First-principles data

PBE+D3(BJ) predicts that orthorhombic AlB3N4 [Imm2] (at 6 GPa) (remark: doubtful) has a conduction-band effective mass of 0.72 mₑ.